Calculated properties

Calculations on BiAlO3 (R-3c) (at 2.5 GPa) with PET-OMAD-S (machine-learned potential) yield a volume of 10.6 Å³ per atom.